Simulation summary

Calculations on the first-order saddle point on the gas-phase ligand-exchange pathway from MoCl$_{5}$ + BH$_{3}$ to MoHCl$_{4}$ + BH$_{2}$Cl (doublet path, step 2 of 2) with ωB97X-D3(BJ) yield a B-Cl distance (bond that the reaction forms) of 1.77 Å and a B-Cl Mayer bond order (bond that the reaction forms) of 1.13. Calculations on gaseous BClBr2⁺ (doublet, cation of: dibromochloroborane) with ωB97X-D3(BJ) yield a B-Cl distance of 1.665 Å, a B-Br distance (center to ligand) of 1.916 Å, a Br-B-Br angle of 96 degrees and a Br-B-Cl angle of 132 degrees. Calculations on gaseous BCl2(OEt)⁻ (doublet, anion of: dichloro(ethoxy)borane) with ωB97X-D3(BJ) (remark: the ion is at best metastable) yield a B-Cl distance (center to ligand) of 1.906 Å, a B-O distance of 1.410 Å, a Cl-B-Cl angle of 109 degrees and a Cl-B-O angle of 113 degrees. With PBE0-D3(BJ), we obtain for gaseous BCl2(NEt2) a B-Cl distance (centre to ligand) of 1.770 Å, a B-N distance (centre to ligand) of 1.385 Å, an intrinsic atomic orbital charge on the central B of 0.21 e and a Bader charge on the central B of 2.11 e. With ωB97X-D3(BJ), we obtain for the first-order saddle point on the gas-phase ligand-exchange pathway from BCl$_{3}$ + SiH(CH$_{3}$)$_{3}$ to BHCl$_{2}$ + SiCl(CH$_{3}$)$_{3}$ (singlet path) a B-Cl distance (breaking bond) of 1.90 Å, a B-Cl Mayer bond order (breaking bond) of 0.88, a Si-H distance (breaking bond) of 1.79 Å, a Si-H Mayer bond order (breaking bond) of 0.36, a B-H distance (forming bond) of 1.24 Å and a B-H Mayer bond order (forming bond) of 0.59. Calculations on an intermediate in the gas-phase ligand-exchange reaction Nb(CH$_{3}$)$_{3}$Cl$_{2}$ + BH$_{3}$ → NbH(CH$_{3}$)$_{3}$Cl + BH$_{2}$Cl (singlet, with both the old and the new bonds) with ωB97X-D3(BJ) yield a B-Cl distance (bond that the reaction forms) of 1.86 Å and a B-Cl Mayer bond order (bond that the reaction forms) of 0.91. With ωB97X-D3(BJ), we obtain for gaseous BCl2 (name: boron dichloride) a B-Cl distance (center to ligand) of 1.723 Å and a Cl-B-Cl angle of 125 degrees. Calculations on the gas-phase ligand exchange BBr3 + SiH2Cl2 → BBr2Cl + SiH2BrCl with ωB97X-D3(BJ) yield a B-Cl distance (new bond in the first product) of 1.73 Å, a B-Cl Mayer bond order (new bond in the first product) of 1.36, a Hirshfeld charge on the B in the first product of 0.11 e, a Si-Br distance (new bond in the second product) of 2.20 Å, a Si-Br Mayer bond order (new bond in the second product) of 1.18 and a Hirshfeld charge on the Si in the second product of 0.33 e.